PtNiFeTa in Pmmm, No. 47
functional: r2SCAN
field gradient's asymmetry (Ta): 0.08

AgFr2Cl7 in I4/mmm, No. 139
functional: r2SCAN+rVV10
field gradient's asymmetry (Fr): 0.00